Calculated properties

When the etch step (*Si)SiCl3 → *SiCl + SiCl2(g) (SiCl2 leaving) on H-terminated Si(111) with one H per top-layer Si atom (lateral cell area of 1.15 nm²) is calculated with RPBE//r²SCAN+rVV10 (remark: r2SCAN+rVV10 missed its lab check on barriers), the forward activation energy is 1.71 eV, the Ea,rev (from the adsorbed products) is 0.52 eV and the max_(i<j) (Ej − Ei) along the reaction path, including desorption is 1.71 eV. When the Cl-transfer step from adsorbed SiCl₂ to the Rh(111) surface, SiCl₂* → SiCl* + Cl* is calculated with harmonic transition-state theory on RPBE//rev-vdW-DF2, the log10 kf(200 °C) in s⁻¹ is 11.2, the log10 kf(300 °C) in s⁻¹ is 11.5, the log10 kf(400 °C) in s⁻¹ is 11.7, the common logarithm of the rate constant of the back reaction in s⁻¹ per site, at 300 °C and unit coverages is 8.0 and the log10 of the probability of reaction per surface impingement from the gas at 300 °C is 0.0. We ran optB88-vdW//r²SCAN+rVV10 on the reaction O-[C3H9Si]* + Hf(NMe2)4 → O-Hf(NMe2)3* + [C3H9Si]NMe2 (Hf(NMe2)4 = tetrakis(dimethylamido)hafnium) at a full inhibitor layer of (dimethylamino)trimethylsilane (bound by SiMe3(NMe2) + H* → SiC3H9* + C2H7N; 3.4 per nm²) on OH-terminated amorphous InGaZnO₄ (6.9 OH nm⁻²) (lateral cell area: 1.16 nm²) (remark: not checked against measurements; one patch of a glass that a learned potential made; the slab has a lower form) and found that its reaction energy from the separated reactants to the adsorbed products is 1.24 eV and its energy of the separated products relative to the separated reactants is 0.22 eV. We ran RPBE on substitutional Si solute on the Co site at the core of a basal-slip ⟨a⟩ edge dislocation in cobalt [P6₃/mmc] (b = 1/3⟨11-20⟩, line direction ⟨1-100⟩, slip plane (0001), one defect per 8.7 Å of dislocation line) and found that its distance between Si and its closest neighboring atom in the bulk is 2.51 Å, its Lowdin charge of Si, bulk is -0.69 e and its Hirshfeld magnetic moment of Si in the bulk is 0.12 μ_B. We ran B2GP-PLYP-D3(BJ)//ωB97X-D3(BJ) on the gas-phase dissociative ionization e⁻ + InMe2(NMe3) → InMe(NMe3) + CH3⁺ + 2 e⁻ (remark: not checked against measurements) and found that its thermodynamic energy threshold E_thr at 0 K is 10.97 eV. When the reaction O-H* + MoF6 → O-MoF5* + HF at a full inhibitor layer of trimethoxy(propyl)silane (bound by Si(nPr)(OMe)3 + H* → SiC5H13O2* + CH4O; 2.8 per nm²), less one molecule per cell, on OH-terminated amorphous SiO₂ (4.1 OH nm⁻²) (lateral cell area 1.45 nm², under 10 Pa of gas) is calculated with transition-state theory on rev-vdW-DF2//r²SCAN+rVV10 (remark: not checked against measurements; one patch of a glass that a learned potential made; the slab has a lower form; with estimated vibrations), the activation energy of the reaction from the adsorbed state, from the local Arrhenius slope at 400 °C is 1.02 eV, the log10 of the surface reaction rate constant relative to the adsorbed state, k in s⁻¹, T = 400 °C is 3.4, the log10 of the reverse rate constant in s⁻¹ at 400 °C is 8.3 and the base-10 logarithm of the reactive sticking coefficient, 400 °C is -9.7. When the reaction Ru(EtCp)2 → C14H17Ru* + H* (by C-H scission; Ru(EtCp)2 = bis(ethylcyclopentadienyl)ruthenium) at a full inhibitor layer of butylphosphonic acid (bound by BuPO3H2 → PC4H10O3* + ½ H2; 5.7 per nm²) on bare ruthenium(0001) (lateral cell area 1.57 nm², under 10 Pa of gas) is calculated with transition-state theory on rev-vdW-DF2//r²SCAN+rVV10 (remark: not checked against measurements; a structure isn't fully relaxed; a surface atom is drawn up, over an unknown barrier; from a constrained structure, not a true saddle; the reference layer relaxed to a lower form; with estimated vibrations), the log10 of the surface reaction rate constant relative to the adsorbed state, k in s⁻¹, T = 250 °C is -64.8. We ran r²SCAN-D4//ωB97X-D3(BJ) on the gas-phase dissociative ionization e⁻ + Al(CH2Ph)Cl2 → AlCl2⁺ + CH2Ph + 2 e⁻ (remark: not checked against measurements) and found that its thermodynamic energy threshold E_thr at 0 K is 10.67 eV. When a silicon dopant on a zinc site (Si_{Zn}) in zinc telluride is calculated with r²SCAN+rVV10 with HSE06 band edges (remark: a charge may not be stable; such peaks were too low in GaN), the luminescence band maximum for radiative capture of an electron by the defect with charge +1 is 0.84 eV. We ran PBE0-D3(BJ)/SMD//B3LYP-D4 with 12 explicit outer waters on the aqueous equilibrium [Ce(H2O)9]⁴⁺ + C2O4²⁻ ⇌ [Ce(C2O4)(H2O)6]²⁺ + 3 H2O (ligand, in any protonation state: oxalate) (remark: the same calculation in ωB97M-V/SMD missed its lab check; the method's mean absolute error on like measurements is 2.2 log units) and found that its base-10 logarithm of the binding constant K at 25 °C is 17.4. When R3m InGaZnO₄ with 25% of the In atoms replaced by Zr (3.1×10²¹ cm⁻³) (layered Ga/Zn ordering, periodically repeated neutral impurities, r2SCAN lattice of the pure host crystal, spin-orbit coupling not included) is calculated with TASK on r²SCAN geometries (remark: not checked against measurements), the dopant-induced VB edge shift (host-core reference) is -0.029 eV, the valence-band-edge spectral weight after doping is 98 %, the Zr-projected weight of the valence-band edge is 0.0 %, the shift of the conduction band minimum on doping, referenced to the host atomic cores is 0.067 eV, the unfolded spectral weight of the conduction band minimum is 93 % and the percentage contribution of zirconium to the conduction band minimum (CBM) is 1.5 %. When the CH₃OCF₂⁺ + F + 2e⁻ channel in electron ionization of gaseous CF₃OCH₃ (parent molecule: methyl trifluoromethyl ether) is calculated with ωB97M-V//ωB97X-D3(BJ), the thermodynamic energy threshold E_thr at 0 K is 12.61 eV. We ran ωB97M-V//ωB97X-D3(BJ) on dissociative electron attachment to gas-phase MoClBr yielding Cl⁻ and MoBr (remark: not checked against measurements) and found that its thermodynamic energy threshold E_thr at 0 K is 0.31 eV. When gaseous W(NO) (name: nitrosyltungsten) is calculated with binary-encounter-Bethe (BEB) theory on Hartree-Fock orbitals with an ωB97M-V threshold (remark: not checked against measurements; Hartree-Fock's electronic state may differ from DFT's; a ground state's spin is unsure; spin-contaminated), the total ionization cross section at an incident electron energy of 50 eV is 8.33 Å², the total ionization cross section at an incident electron energy of 70 eV is 8.69 Å², the total ionization cross section at an incident electron energy of 100 eV is 8.47 Å², the total ionization cross section at an incident electron energy of 200 eV is 6.84 Å², the total ionization cross section at an incident electron energy of 500 eV is 4.11 Å² and the total ionization cross section at an incident electron energy of 1000 eV is 2.52 Å². When the (100) face of lead [Fm3̄m] (reconstruction not included) is calculated with RPBE on rescaled PBEsol geometries (remark: not checked against measurements), the surface energy per unit area is 0.24 J/m2. As measured, Pb (fcc, Fm-3m) has a mean surface energy of 0.56 J/m². We ran harmonic transition-state theory on r²SCAN+rVV10//rev-vdW-DF2 on the surface reaction SiCl₃N(C(CH₃)(NCH₃))(CH₃)(ads) → Me-amd(ads) + SiCl₃(ads) on CoSi(100) (Co/Si termination) (Me-amd: N,N'-dimethylacetamidinate) (remark: the same calculation in rev-vdW-DF2 missed its lab check on barriers; DFT didn't follow the whole path; the slab's lower magnetic state isn't used) and found that its common logarithm of the rate constant of the back reaction in s⁻¹ per site, at 300 °C and unit coverages is -4.8 and its log10 of the probability of reaction per surface impingement from the gas at 300 °C is 0.0.